Computed values

[HSE06 hybrid DFT] AgCu2SbSe4 (I-42m): computed minimum direct energy gap = 0.28 eV, bandgap calculated with spin–orbit coupling (SOC) = 0.21 eV, computed SOC-corrected minimum direct gap = 0.21 eV
[HSE06 hybrid DFT] RaPuBr6 (R-3, no. 148): computed minimum direct energy gap = 2.10 eV
[HSE06 hybrid DFT] Ga2Sn2Se5 (Pna21): computed minimum direct energy gap = 1.99 eV, bandgap calculated with spin–orbit coupling (SOC) = 1.77 eV, computed SOC-corrected minimum direct gap = 1.94 eV
[HSE06 hybrid DFT] Cs2MoCl6 (Fm-3m, no. 225): computed minimum direct energy gap = 1.65 eV
[r2SCAN+U] ZnMnP2O7 (P-1, no. 2): computed minimum direct energy gap = 3.57 eV
[HSE06 hybrid DFT] AcSbOSe2 (P4/nmm, no. 129): computed minimum direct energy gap = 0.25 eV, bandgap calculated with spin–orbit coupling (SOC) = 0.12 eV, computed SOC-corrected minimum direct gap = 0.12 eV
[HSE06 hybrid DFT] RaAmF5 (C2/c, no. 15): computed minimum direct energy gap = 3.84 eV
[HSE06 hybrid DFT] Eu2F5 (C2/c, no. 15): computed minimum direct energy gap = 0.21 eV
[HSE06 hybrid DFT] CsTmCdBr6 (P312, no. 149) (remark: 4f levels left out): computed minimum direct energy gap = 4.70 eV
[r2SCAN+U] FeTcF6 (P-1, no. 2): computed minimum direct energy gap = 2.44 eV
[HSE06 hybrid DFT] CsMnCl3 (R-3m): computed minimum direct energy gap = 5.37 eV
[HSE06 hybrid DFT] C12H36I4O6S6Zn (R-3): computed minimum direct energy gap = 2.49 eV, bandgap calculated with spin–orbit coupling (SOC) = 2.38 eV, computed SOC-corrected minimum direct gap = 2.38 eV
[HSE06 hybrid DFT] Cs2NaCrBr6 (P-3m1): computed minimum direct energy gap = 3.19 eV
[HSE06 hybrid DFT] PuFeH5 (Immm, no. 71): computed minimum direct energy gap = 1.63 eV
[HSE06 hybrid DFT] K2BaGeO4 (I-4, no. 82): computed minimum direct energy gap = 4.58 eV, bandgap calculated with spin–orbit coupling (SOC) = 4.49 eV
[HSE06 hybrid DFT] C18H16ClNO (P21, no. 4): computed minimum direct energy gap = 4.27 eV, bandgap calculated with spin–orbit coupling (SOC) = 4.17 eV
[HSE06 hybrid DFT] La2US5 (Pnma): computed minimum direct energy gap = 1.63 eV
[HSE06 hybrid DFT] Hg2AuInS4 (I-42m, no. 121): computed minimum direct energy gap = 0.25 eV, bandgap calculated with spin–orbit coupling (SOC) = 0.16 eV, computed SOC-corrected minimum direct gap = 0.16 eV
[HSE06 hybrid DFT] AgAl5S8 (F-43m): computed minimum direct energy gap = 2.41 eV, bandgap calculated with spin–orbit coupling (SOC) = 2.38 eV
[HSE06 hybrid DFT] RhTeI (C2/m, no. 12): computed minimum direct energy gap = 1.32 eV, bandgap calculated with spin–orbit coupling (SOC) = 0.80 eV, computed SOC-corrected minimum direct gap = 1.22 eV
[HSE06 hybrid DFT] Rb3AsS4 (I-43m, no. 217): computed minimum direct energy gap = 3.34 eV, bandgap calculated with spin–orbit coupling (SOC) = 3.32 eV
[HSE06 hybrid DFT] PbMnVCl6 (P-31c, no. 163): computed minimum direct energy gap = 3.43 eV, bandgap calculated with spin–orbit coupling (SOC) = 2.65 eV
[GW (G₀W₀@r2SCAN)] In3AlN4 (Cm): computed minimum direct energy gap = 1.46 eV, quasiparticle weight at the valence band maximum = 0.75, Z_CBM = 0.79, bandgap calculated with spin–orbit coupling (SOC) = 1.46 eV, computed SOC-corrected minimum direct gap = 1.46 eV
[HSE06 hybrid DFT] NiCoTeO6 (P42nm): computed minimum direct energy gap = 0.94 eV, bandgap calculated with spin–orbit coupling (SOC) = 0.75 eV